Computed values

1. cristobalite-like GeSe2 [I-42d], W interstitial defect: HSE06 (remark: a lower state may be missing; a charge may not be stable; a further charge may be stable; this method missed its lab check) minimum stable charge q_min -4 e
2. As2Se3 [C2/m], Bi dopant on a Se site, 4i site, CN = 3 (As), mean d = 2.58 Å: DD-RSH-CAM (remark: this method missed its lab check) minimum stable charge q_min -1 e
3. Ge4Se3S [P-1], Si dopant on a Se site, alloy with ordered site occupancy, 2i crystallographic site with 3 adjacent germanium atoms, 2.57 Å away on average: HSE06 (remark: a further charge may be stable) minimum stable charge q_min -2 e
4. GaAl7N8 [Cm], Mg interstitial defect, atomically ordered alloy: DD-RSH-CAM (remark: a lower state may be missing; a charge may not be stable; the carriers may be the host's own; a further charge may be stable; this method missed its lab check) minimum stable charge q_min 0.00 e
5. c-BP, Pd dopant on a B site: r²SCAN with HSE06 band edges minimum stable charge q_min -1 e
6. Ga3AlP4 [P-43m], Cr dopant on a Ga site, atomically ordered alloy: DD-RSH-CAM (remark: a charge may not be stable; this method missed its lab check) minimum stable charge q_min -2 e
7. Si2CN4 [Aea2], H dopant on a N site, lattice site of multiplicity 8 and Wyckoff letter b, bonded to 1 C, bond lengths averaging 1.21 Å: HSE06 (remark: a charge may not be stable; the carriers may be the host's own) minimum stable charge q_min -3 e
8. rhombohedral BaTiO3, Cd dopant on a Ba site: r²SCAN with HSE06 band edges (remark: a further charge may be stable) minimum stable charge q_min 0.00 e
9. α-Si3N4, Y dopant on a Si site, at the 6c position, 4 × N at ⟨d⟩ = 1.74 Å: HSE06 (remark: a charge may not be stable; the carriers may be the host's own; not checked against measurements) minimum stable charge q_min -5 e
10. bixbyite La2O3, Pt interstitial defect: HSE06 (remark: a lower state may be missing; a charge may not be stable; the guest may have taken a host atom's site; a further charge may be stable; this method missed its lab check) minimum stable charge q_min -2 e
11. zircon (ZrSiO4), Rh dopant on a Zr site: DD-RSH-CAM (remark: the carriers may be the host's own; a charge may not be stable; a further charge may be stable) minimum stable charge q_min -3 e
12. stibnite Sb2S3, Au interstitial defect: DD-RSH-CAM (remark: a lower state may be missing; a further charge may be stable; this method missed its lab check) minimum stable charge q_min -1 e
13. monoclinic ZrO2 [P21/c], Ta interstitial defect: r²SCAN with HSE06 band edges (remark: a lower state may be missing) minimum stable charge q_min -1 e
14. α-AlF3, vanadium dopant on an Al site: r²SCAN with HSE06 band edges (remark: a further charge may be stable; this method missed its lab check) minimum stable charge q_min -1 e
15. PbZrO3 [Pbam], Gd on Pb's site, on the 4h site with 8 O neighbours at a mean 2.73 Å: r²SCAN with HSE06 band edges (remark: this method missed its lab check) minimum stable charge q_min -1 e